DFT results

Calculations on interstitial vanadium (V, which isn't a vacancy) in diamond cubic Si (space group Fd-3m) (charge 0, spin 5/2, about Td symmetry, nucleus: Si with 4 Si at 2.35 to 2.36 Å, 8.18 Å from the atom with the most spin, mean of 12 alike) with DD-PBE0 on HSE06 geometries (remark: the ground state is unsure; the isotropic part lacks core polarization) yield a ²⁹Si isotropic hf coupling (Axx + Ayy + Azz)/3 of -1.39 MHz and an A_dip(²⁹Si) (A∥ = A_iso + 2A_dip) of -0.10 MHz.
With PBEsol on HSE06 geometries, we obtain for F_{i}–F_{C} in 4H-SiC (space group P63mc) (4H polytype, charge +1, spin 1/2, on the quasi-cubic site of C, about C1 symmetry, nucleus: Si with 1 F at 1.82 Å and 3 C at 1.83 to 1.86 Å, with the most spin) (remark: probably depends on the cell's size; the isotropic part lacks core polarization) a ²⁹Si isotropic hf coupling (Axx + Ayy + Azz)/3 of -34.1 MHz and an A_dip(²⁹Si) (A∥ = A_iso + 2A_dip) of -16.1 MHz.